Simulation summary

Ca2Si5N8 [Cc] by DFT (r2SCAN) (remark: no self-trapped carrier was found) => electron self-trapping energy 0.00 eV, self-trapping energy of an electron on a metal or metalloid 0.00 eV
monoclinic Bi$_{2}$Se$_{3}$ [C2/m] by HSE06 with spin-orbit coupling => calculated band gap 0.57 eV; vs measured: Bi2Se3 (phase not stated): band gap = 0.3 eV (approximate value)
ZnBe3Te4 [R3m], neutral Te vacancy, Te-rich by r²SCAN+rVV10 => defect formation energy 2.36 eV
triclinic K$_{4}$CoMo$_{3}$O$_{12}$ [P$\bar{1}$] by r²SCAN+U => largest atomic moment 2.54 μB, magnetisation 0.00 T, lead of parallel spins over the best other order -1 meV per magnetic atom
tetragonal CaMn$_{2}$F$_{6}$ [P4$_{2}$/mnm] by DFT (r2SCAN) => density 3.50 g/cm³, energy above competing phases 33 meV/atom, cohesive energy 4.85 eV/atom
rhombohedral NaDySe$_{2}$ [R$\bar{3}$m] by hybrid DFT (HSE06) (remark: 4f levels left out) => calculated least direct gap 3.66 eV
cubic CdZn$_{3}$Se$_{4}$ [P$\bar{4}$3m] by DFT (r2SCAN) => net moment 0.00 μB/atom
monoclinic Ge$_{3}$AsTe$_{6}$ [P2$_{1}$/m], scheme: MBD-FI, parts: layers by HSE06+TS (on r²SCAN+rVV10's structures) => exfoliation energy in HSE06+TS 27.9 meV/Å²